[r²SCAN] (100) monoclinic Nb₅In surface (C2/m): surface energy = 2.21 J m-2
[HSE06] orthorhombic BaAl₂O₄ (Pnma): calculated energy band gap = 4.41 eV [measured: BaAl2O4 (P63): band gap = 5.8 eV (approximate)]
[HSE06] tetragonal Be₂PbGeP₄ (I4̄): calculated energy band gap = 0.71 eV
[r²SCAN] BaMg6Zn4 (P-6m2), (10-10) surface (remark: on the Ba side of (10−10), C next to Ba, H to Ba, Mg and Zn): energy of dissociatively adsorbed CH₄ with adjacent fragments, using the r²SCAN functional = 0.24 eV
[r²SCAN] orthorhombic Cs₂WO₄ (Pnma): depth of the electron polaron state below the conduction band minimum = 2.72 eV, self-trapping energy of the electron polaron = 1.06 eV
[r²SCAN] (321) tetragonal Fe₈Co surface (I4/mmm): work function = 4.05 eV
[a search for surface states (r2SCAN)] tetragonal Cu₂BeSiTe₄ (I4̄), face: (1 0 2): calculated portion of the bandgap spanned by surface states = 0.81 eV
[r²SCAN] Sc2CdO (R-3m): bulk modulus = 101 GPa
[the study of adsorption in HSE06+D4 (starting from r2SCAN's structures)] AgMg2InS4 (Cm), (010) surface: E_ads of CO (HSE06+D4) = -0.62 eV
[r2SCAN+U+rVV10] monoclinic V₆O₁₃ (C2/m): shear modulus = 75 GPa, Young's modulus of elasticity = 197 GPa
[r²SCAN] (010) orthorhombic Zn₂BeO₃ surface (Cmc2₁): surface energy = 1.21 J m-2
[r²SCAN] (213̄1) hexagonal BaPt₃Cu₂ surface (P6/mmm): surface energy = 1.48 J m-2
[r2SCAN+rVV10] (101̄0) rhombohedral Cs₃AgSe₂ surface (R3̄c): surface energy = 0.32 J m-2
[DD-RSH-CAM with spin-orbit coupling] monoclinic ZnGeO₃ (C2/c): calculated energy band gap = 5.62 eV
[r²SCAN] Ti3N (R-3c), (11-26) surface: work function = 3.32 eV
[r²SCAN] monoclinic BiNb₃O₉ (P2₁/m): shear modulus = 75 GPa, Young's modulus of elasticity = 186 GPa